Simulation summary

With r²SCAN, we obtain for Ti2MoMn (space group Fm-3m) a magnetic moment of 0.00 μB/atom.

With r²SCAN, we obtain for Cs3Mn3InAsF9 (space group C222) a magnetic moment of 0.00 μB/atom.